Calculated properties

compound & space group & system & method & remark & result \\
\hline
α-cristobalite SiO2(101) with 4.9 single silanols per nm² & - & band of the O-H stretch of hydrogen-bonded OH bonded to Hf and Si (one mode per cell) at the reacting site after the step O-H* + HfBr4 → O-HfBr3* + HBr, 1.6 nm² cell & rev-vdW-DF2 & such values missed their lab check in r2SCAN+rVV10; the product may have lower forms & ω_harm 3368 cm^-1 \\
wurtzite gallium nitride & - & H–Mg complex (Hᵢ–Mg_Ga), charge 0, Cs symmetry, local vibrational mode: the 3rd highest of 4, a bend or wag of H across its bond to N & DFT-r2SCAN & - & harmonic vibrational wavenumber 995 cm^-1 \\
beta-silicon nitride & - & Hf–C complex (Hf_Si–C_Si), charge 0, C1 but nearly Cs symmetry, local vibrational mode: the highest of 2, mainly a stretch of N-C & RPBE at r²SCAN's lattice & - & harmonic vibrational wavenumber 1316 cm^-1 \\
Cl-covered Si(001)-2×1 & - & band of the antisymmetric Ge-H stretch of GeH3 bonded to Ge (2 modes per cell) at the reacting site after the step GeH4(g) + Cl* → GeH3* + HCl(g) (at a surface Ge atom next to Si), 2.4 nm² cell & rev-vdW-DF2 & the product may have lower forms & intensity-weighted band center in the harmonic approximation 2114 cm^-1 \\
hydroxylated m-HfO₂(1̄11) with 2.3 terminal and 2.3 bridging OH groups per nm² & - & band of the rock of CH3 bonded to N (the highest in wavenumber of 3 such; one mode per cell) at the reacting site after the step O-H* + SiMe2(NMe2)2 → O-SiMe2(NMe2)* + HNMe2, computational cell 1.3 nm² in area & DFT-PBEsol & such values missed their lab check in r2SCAN+rVV10; the product may have lower forms & ω_harm 1191 cm^-1 \\
4H-silicon carbide & P6₃mc & Si–Cl complex (Si_C–Cl_C), 4H polytype, charge +1, Cs symmetry, local vibrational mode: the 3rd highest of 3, mainly a stretch of Si-Si, in a phonon gap & RPBE at r²SCAN's lattice & its lab check passed, but had no case like this; the structure may be metastable in r2SCAN & harmonic vibrational wavenumber 631 cm^-1 \\
amorphous Al₂O₃ slab bearing 7.2 OH per square nanometer of surface & - & band of the antisymmetric deformation of CH3 bonded to Si (6 modes per cell) at the reacting site after the step O-H* + SiMe3(NMe2) → O-SiMe3* + HNMe2, computational cell 1.1 nm² in area & r²SCAN+rVV10 & such values missed their lab check in r2SCAN+rVV10; one small patch, and a learned potential made the glass; the product may have lower forms & intensity-weighted band center in the harmonic approximation 1451 cm^-1; vibrational wavenumber in the harmonic approximation with hydrogen exchanged for deuterium 1046 cm^-1 \\
Ge(100)-(2×1) with the dangling bond of each dimer atom saturated by H & - & band of the C-H stretch of CH3 bonded to N (the higher in wavenumber of 2 such; 2 modes per cell) at the reacting site after the step Ge-H* + SiMe3(NMe2) → Ge-NMe2* + SiHMe3, computational cell 1.3 nm² in area & rev-vdW-DF2 & the product may have lower forms & intensity-weighted band center in the harmonic approximation 2923 cm^-1 \\
ordered Hf₀.₅Zr₀.₅O₂ & Pc & H–Y complex (Hᵢ–Y_Zr), polar orthorhombic phase, Hf and Zr in alternate (001) planes, charge 0, C1 symmetry, local vibrational mode: the 2nd highest of 3, a bend or wag of H across its bond to O & HSE06 at r²SCAN's lattice & - & harmonic vibrational wavenumber 967 cm^-1 \\
bare AlN(10-10) & - & band of the antisymmetric Al-N stretch of N bonded to two Al and Mo (mixed with the skeletal bend at Mo bonded to Cl, N and two O; one mode per cell) at the reacting site after the step MoO2Cl2 → MoO2Cl* + Cl*, computational cell 0.9 nm² in area & DFT-PBEsol & the product may have lower forms & ω_harm 696 cm^-1 \\